Task: estimate the r2SCAN result for an ordered substitutional alloy with Sc occupying 1/2 of the Al sites in AlN (P6$_3$mc, No. 186) (B4 parent lattice, cell formula AlScN$_2$, cell symmetry P3m1, total charge 0, complete (0001) planes of Sc, [0001] tensile test under uniaxial stress conditions).
Answer: strain energy (at 1% tensile strain) 0.5 meV/atom, strain energy (at 2.5% tensile strain) 3.3 meV/atom, strain energy (at 5% tensile strain) 14.5 meV/atom, strain energy (at 7.5% tensile strain) 34.8 meV/atom, strain energy (at 10% tensile strain) 64.6 meV/atom and strain energy (at 12.5% tensile strain) 103.5 meV/atom

Task: estimate the r2SCAN+rVV10 result for a polar o-phase (Pca21) HfO$_2$ (011) film with 8 layers of metal ions and vacuum on both sides (polar axis c, with 1 × (O²⁻ added on the positive face and O²⁻ taken off on the negative face) per 37 Å² cell) (remark: not checked against measurements; it may have no barrier to the lower form; only metastable).
Answer: effective coordination number in cation layer 7 (counted from the polarization's positive face) 6.3 and effective coordination number in cation layer 8 (counted from the polarization's positive face) 4.8